{"formula": "β-gallium oxide", "case": "complex formed by a Ge-for-Ga substitution and interstitial O, charge state -1, at the Ga site coordinated by 4 O at 1.84–1.87 Å", "xc": "r2SCAN", "remark": "such values missed their lab check, which had only other elements", "initial-state Ga 2p BE shift vs. pristine bulk (one atom, 3.9 Å from defect center) [eV]": -0.11, "initial-state Ga 2p BE shift vs. pristine bulk (one atom, 4.7 Å from defect center) [eV]": -0.74}